AgCo$_2$Ir in Pmmm, no. 47, (110) face, 8.5-Å-thick slab by SevenNet-l3i5 (machine-learned potential) → γ$_{surf}$ 1.66 J/m2
layered hexagonal AlN, (0001) face, 12.6-Å-thick slab by PBEsol → γ$_{surf}$ 1.01 J/m2
ordered Sc$_{0.5}$In$_{0.5}$N in R$\bar{3}$m, no. 166, (11$\bar{2}$0) face, 4.9-Å-thick slab by MACE-MPA-0+D3(BJ) (machine-learned potential) → γ$_{surf}$ 2.38 J/m2
AgP$_2$ in P2$_1$/c, no. 14, (001) face, 14.5-Å-thick slab by PET-OMat-S (machine-learned potential) → γ$_{surf}$ 0.85 J/m2